Simulation summary

Ga2TiO4 [P2/m]; r²SCAN; formation energy from the elements -2.41 eV per atom
orthorhombic GaSi5 [Cmc21]; r²SCAN; formation energy from the elements 0.02 eV per atom
orthorhombic MgNiFeSnSe4 [Pmmn]; r²SCAN+rVV10; formation energy from the elements -0.61 eV per atom
SrO [P4/nmm]; r²SCANh; formation energy from the elements -2.68 eV per atom; vs observed: SrO (Fm-3m): formation enthalpy -590.4 kJ/mol (298 K)
ZnBe2Te3 [P63/mmc]; r²SCAN+rVV10; formation energy from the elements -0.25 eV per atom
trigonal Au2Sc2SnS4 [P-3m1]; r²SCAN+rVV10; formation energy from the elements -1.11 eV per atom
Li5NbO4 [P1]; r²SCAN; formation energy from the elements -2.12 eV per atom
triclinic Al2TaO5 [P1]; r²SCAN; formation energy from the elements -3.10 eV per atom